Calculated properties

transition-state theory on r2SCAN+rVV10 gives the reaction O-H* + Si2H6 → O-SiH2(SiH3)* + H2 on a-HfO<sub>2</sub> with an OH site density of 6.7 sites/nm² (1.19 nm² cell, gas at 10 Pa) (remark: this method missed its lab check on sticking probabilities; one patch of a glass that a learned potential made) a log10 of the site-normalised net rate (s⁻¹) at 150 °C, parallel reactions not considered of -2.0, a log10 of the site-normalised net rate (s⁻¹) at 250 °C, parallel reactions not considered of -1.7, a log10 of the site-normalised net rate (s⁻¹) at 350 °C, parallel reactions not considered of -1.4 and a log10 of the site-normalised net rate (s⁻¹) at 450 °C, parallel reactions not considered of -1.2.

transition-state theory on rev-vdW-DF2//r2SCAN+rVV10 predicts that the reaction [C6H6N]* + Ta(NMe2)5 → NMe2* + [C6H6N]Ta(NMe2)4* (Ta(NMe2)5 = pentakis(dimethylamido)tantalum) at a full inhibitor layer of aniline (bound by aniline → C6H6N* + ½ H2; 2.7 per nm²), less one molecule per cell, on clean W(110) surface (1.48 nm² cell, gas at 10 Pa) (remark: not checked against measurements; from a constrained structure, not a true saddle; with estimated vibrations) has a log10 of the site-normalised net rate (s⁻¹) at 150 °C, parallel reactions not considered of -18.2, a log10 of the site-normalised net rate (s⁻¹) at 250 °C, parallel reactions not considered of -15.9 and a log10 of the site-normalised net rate (s⁻¹) at 350 °C, parallel reactions not considered of -14.3.

transition-state theory on optB88-vdW//r2SCAN+rVV10 predicts that the reaction C7H15F3NSi* → CH2* + C6H13F3NSi* at a full inhibitor layer of (dimethylamino)dimethyl(3,3,3-trifluoropropyl)silane (bound by SiMe2(C2H4CF3)(NMe2) → SiC7H15NF3* + ½ H2; 1.9 per nm²) on bare Ru(0001) (1.57 nm² cell) (remark: r2SCAN+rVV10 missed its lab check on layers' densities and losses; faster ways of decomposing weren't searched; the product can fall back, so it assumes a further step that takes 1 s; the products may lie far above their lowest places; with estimated vibrations) has a log10 of the site-normalised net rate (s⁻¹) at 150 °C, parallel reactions not considered of 2.9, a log10 of the site-normalised net rate (s⁻¹) at 250 °C, parallel reactions not considered of 2.2, a log10 of the site-normalised net rate (s⁻¹) at 350 °C, parallel reactions not considered of 1.7 and a log10 of the site-normalised net rate (s⁻¹) at 450 °C, parallel reactions not considered of 1.4.

transition-state theory on optB88-vdW//r2SCAN+rVV10 gives the reaction Mo(CO)6 → Mo(CO)5* + CO* at a full inhibitor layer of butanethiol (bound by BuSH → C4H9S* + ½ H2; 5.6 per nm²) on bare (100) face of TiN (1.78 nm² cell, gas at 10 Pa) (remark: not checked against measurements; from a constrained structure, not a true saddle; its electronic state is in doubt; the final products' energy is unknown; the reference layer relaxed to a lower form; with estimated vibrations) a log10 of the site-normalised net rate (s⁻¹) at 150 °C, parallel reactions not considered of -58.4, a log10 of the site-normalised net rate (s⁻¹) at 250 °C, parallel reactions not considered of -47.7 and a log10 of the site-normalised net rate (s⁻¹) at 350 °C, parallel reactions not considered of -40.3.

transition-state theory on HSE06-D3(BJ)//r2SCAN+rVV10 gives the reaction Mo(PhEt)(PhEt·H)* + H2 → MoH(PhEt)(PhEt·H)* + H* (with that H on an atom that held the fragment, and then MoC16H22 leaves to the gas) on product state of O-H* + Mo(PhEt)2 → O-Mo(PhEt)(PhEt·H)* on a-SiO<sub>2</sub> at 4.1 OH nm⁻² (1.45 nm² cell, gas at 10 Pa) (remark: not checked against measurements; a lower path may exist; an approximate top, which may be no true saddle; an upper limit; one patch of a glass that a learned potential made; the precursor's own reaction is doubtful; the saddle covers only part of the step; the slab has a lower form) a log10 of the site-normalised net rate (s⁻¹) at 150 °C, parallel reactions not considered of -7.7, a log10 of the site-normalised net rate (s⁻¹) at 250 °C, parallel reactions not considered of -5.6, a log10 of the site-normalised net rate (s⁻¹) at 350 °C, parallel reactions not considered of -4.2 and a log10 of the site-normalised net rate (s⁻¹) at 450 °C, parallel reactions not considered of -3.1.

transition-state theory on optB88-vdW//r2SCAN+rVV10 gives the reaction Ru(tmm)(CO)3 → Ru(tmm)(CO)2* + CO* (Ru(tmm)(CO)3 = tricarbonyl(trimethylenemethane)ruthenium) at a full inhibitor layer of acetylacetone (enol) (bound by Hacac → C5H7O2* + ½ H2; 2.7 per nm²) on clean Cu(111) surface (1.48 nm² cell, gas at 10 Pa) (remark: not checked against measurements; from a constrained structure, not a true saddle; the inhibitors move aside, over an unknown barrier; the product can fall back, so it assumes a further step that takes 1 s; the top may be a constrained point on the way into the layer; with estimated vibrations) a log10 of the site-normalised net rate (s⁻¹) at 150 °C, parallel reactions not considered of -9.1.

transition-state theory on rev-vdW-DF2//r2SCAN+rVV10 gives the reaction C8H17S* → C8H16 + SH* at a full inhibitor layer of 1-octanethiol (bound by OctSH → C8H17S* + ½ H2; 5.9 per nm²) on clean Mo(110) surface (1.54 nm² cell) (remark: r2SCAN+rVV10 missed its lab check on layers' densities and losses; a higher saddle may lie on the way; with estimated vibrations) a log10 of the site-normalised net rate (s⁻¹) at 150 °C, parallel reactions not considered of -8.5, a log10 of the site-normalised net rate (s⁻¹) at 250 °C, parallel reactions not considered of -4.3, a log10 of the site-normalised net rate (s⁻¹) at 350 °C, parallel reactions not considered of -1.5 and a log10 of the site-normalised net rate (s⁻¹) at 450 °C, parallel reactions not considered of 0.6.